{"formula": "amorphous Al2O3 with 7.2 OH per nm²", "case": "MoCl5 adsorbed on a full inhibitor layer of benzotriazole (bound by benzotriazole + OH* → C6H4N3* + H2O; 3.6 per nm²), 1.11 nm² cell", "xc": "r2SCAN+rVV10", "remark": "one patch of a glass that a learned potential made; the slab has a lower form", "shortest distance from the molecule's Cl to an inhibitor's H [Å]": 2.82, "height of the precursor's Mo above the undisturbed layer's top heavy atom [Å]": 1.6, "net Bader charge of the adsorbed molecule [e]": -0.10}
{"formula": "amorphous SiO2 with 4.1 OH per 100 Å² of surface", "case": "WCl5 adsorbed on a full inhibitor layer of (dimethylamino)trimethylsilane (bound by SiMe3(NMe2) + H* → SiC3H9* + C2H7N; 2.8 per nm²), 1.45 nm² cell", "xc": "r2SCAN+rVV10", "remark": "one patch of a glass that a learned potential made; the slab has a lower form", "shortest distance from the molecule's Cl to an inhibitor's H [Å]": 2.74, "height of the precursor's W above the undisturbed layer's top heavy atom [Å]": 1.0, "net Bader charge of the adsorbed molecule [e]": 0.00}
{"formula": "amorphous HfO2 with 6.7 OH per 100 Å² of surface", "case": "dichlorobis(cyclopentadienyl)hafnium adsorbed on a full inhibitor layer of acetic acid (bound by AcOH + OH* → C2H3O2* + H2O; 6.7 per nm²), 1.19 nm² cell", "xc": "r2SCAN+rVV10", "remark": "one patch of a glass that a learned potential made", "shortest distance from the molecule's Cl to an inhibitor's H [Å]": 2.66, "height of the precursor's Hf above the undisturbed layer's top heavy atom [Å]": 1.8, "net Bader charge of the adsorbed molecule [e]": 0.01}
{"formula": "Co (0001), bare", "case": "MoCl5 adsorbed on a full inhibitor layer of acetic acid (bound by AcOH → C2H3O2* + ½ H2; 6.8 per nm²), 1.47 nm² cell", "xc": "r2SCAN+rVV10", "remark": "the adsorbed precursor is ionized, so this holds only at about one per cell", "shortest distance from the molecule's Cl to an inhibitor's H [Å]": 2.66, "height of the precursor's Mo above the undisturbed layer's top heavy atom [Å]": 3.3, "net Bader charge of the adsorbed molecule [e]": -0.78}
{"formula": "non-crystalline Si3N4 with 4.3 surface NH2 and 4.3 surface NH per square nanometer", "case": "MoCl5 adsorbed on a full inhibitor layer of benzoic acid (bound by PhCOOH + NH2* → C7H5O2* + NH3; 4.3 per nm²), 1.16 nm² cell", "xc": "r2SCAN+rVV10", "remark": "one patch of a glass that a learned potential made; the slab has a lower form", "shortest distance from the molecule's Cl to an inhibitor's H [Å]": 2.84, "height of the precursor's Mo above the undisturbed layer's top heavy atom [Å]": 2.0, "net Bader charge of the adsorbed molecule [e]": -0.27}
{"formula": "bare Mo(110)", "case": "MoCl5 adsorbed on a full inhibitor layer of 1-octanethiol (bound by OctSH → C8H17S* + ½ H2; 5.9 per nm²), less one molecule per cell,, 1.54 nm² cell", "xc": "r2SCAN+rVV10", "remark": "it binds more strongly between the inhibitors; the adsorbed precursor is ionized, so this holds only at about one per cell; the reference layer relaxed to a lower form", "shortest distance from the molecule's Cl to an inhibitor's H [Å]": 2.83, "height of the precursor's Mo above the undisturbed layer's top heavy atom [Å]": 2.3, "net Bader charge of the adsorbed molecule [e]": -0.55}
{"formula": "bare W(110)", "case": "HfCl4 adsorbed on a full inhibitor layer of trimethylamine (bound by NMe3 → C3H8N* + ½ H2; 3.4 per nm²), less one molecule per cell,, 1.48 nm² cell", "xc": "r2SCAN+rVV10", "shortest distance from the molecule's Cl to an inhibitor's H [Å]": 2.75, "height of the precursor's Hf above the undisturbed layer's top heavy atom [Å]": 2.2, "net Bader charge of the adsorbed molecule [e]": -0.12}
{"formula": "Pt (111), bare", "case": "MoCl5 adsorbed on a full inhibitor layer of aniline (bound by aniline → aniline*; 1.8 per nm²), 1.67 nm² cell", "xc": "r2SCAN+rVV10", "shortest distance from the molecule's Cl to an inhibitor's H [Å]": 2.23, "shortest distance from the molecule's Mo to an inhibitor's N [Å]": 2.30, "height of the precursor's Mo above the undisturbed layer's top heavy atom [Å]": 1.9, "net Bader charge of the adsorbed molecule [e]": -0.92}
{"formula": "bare NiAl(110) surface", "case": "MoCl5 adsorbed on a full inhibitor layer of aniline (bound by aniline → C6H6N* + ½ H2; 4.3 per nm²), 0.92 nm² cell", "xc": "r2SCAN+rVV10", "remark": "the adsorbed precursor is ionized, so this holds only at about one per cell", "shortest distance from the molecule's Cl to an inhibitor's H [Å]": 2.73, "height of the precursor's Mo above the undisturbed layer's top heavy atom [Å]": 2.2, "net Bader charge of the adsorbed molecule [e]": -0.53}